Calculated properties

When Ga2AuMg5 [Pbam, orthorhombic] is calculated with r2SCAN, the field gradient Vzz (Au) is 7.59 ×10²¹ V/m², the field gradient's asymmetry (Au) is 0.83, the quadrupole coupling size (Au) is 100 MHz and the highest NQR line (Au) is 55.7 MHz. When LaCrO4(OH) [P21/c] (at 300 K) is calculated with r2SCAN, the frequency below which heat is carried (90%) is 195 cm-1. When LiPuBr3 [P21/m] is calculated with r2SCAN+rVV10 shifted to the HSE06 gap, the refractive index at 589 nm is 1.49. We ran r2SCAN + SOC on Mn2Fe [Cmcm] and found that its magnetic anisotropy constant is 0.27 MJ/m³ and its magnetic anisotropy energy is 0.022 meV per magnetic atom.